First-principles data

| Crystal | Symmetry | System | lab value | Method | Remark | Result |
|---|---|---|---|---|---|---|
| Ti2MnPd2CoAl2 | P-4m2, #115 | - | - | DFT (PBEsol) | - | volume 13.4 Å³ per atom |
| Zn4InAlO7 | P63/mmc, #194 | ε_[1-100] = -0.8%, uniaxial | - | HSE06@PBE | - | computed band gap 3.08 eV |
| Ba2SrGaO | P4/mmm, #123 | - | - | LAK | - | volume 31.7 Å³ per atom |
| FeNi2S4 | C2/m, #12 | - | - | DFT (PBEsol) | without LO-TO splitting | highest zone-center phonon 400 cm⁻¹ |
| TaW3Cu2 | Cmmm | - | - | HSE06 hybrid DFT | - | elastic Debye temperature 299.3 K |
| FeSCl | C2/m, #12 | - | - | HSE06 hybrid DFT | doubtful: a missing or small moment may come from starting with too little spin, or none | magnetic moment 0.33 μB per atom |
| 21R-silicon carbide | - | strained +2.25% in shear between [1-100] and [0001] | unstrained SiC (6H, P63mc): hole mass 1 m_e | GFN1-xTB (tight binding) | - | hole mass (harmonic mean over directions) 0.986 m_e; energy relative to the unstrained cell 2.090 meV/atom; shear stress 2.637 GPa |
| VHf2Se6 | P-31m, #162 | - | - | BEEF-vdW | - | density of states within about 0.2 eV of the Fermi level 0.520 states/eV per atom; spin polarisation near the Fermi level 80.83 %; largest spin moment on one atom 1.366 μB |
| C4H7I2NS2 | Cc, #9 | uniaxial strain ∥ [010]: +2.4%, transverse dimensions constant | - | DSH+SOC | - | computed smallest direct gap 4.134 eV |
| C4H5BrAtN3 | P-1 | - | - | PET-MAD-S 1.6+D3(BJ) (machine-learned potential) | - | shear modulus (Hill average) 5.89 GPa; Young's modulus (Hill average) 14.93 GPa; Poisson's ratio (Hill average) 0.267 |
| CrNb2CN2 | I4/mmm, #139 | - | - | PET-OMat-S (machine-learned potential) | without LO-TO splitting | highest zone-center phonon 798 cm⁻¹ |
| KBaBi | F-43m | - | - | DFT (PBEsol) | - | Poisson's ratio (Hill average) 0.296; longitudinal speed of sound in a polycrystal 2.606 km/s; transverse speed of sound in a polycrystal 1.403 km/s; elastic Debye temperature 129.2 K |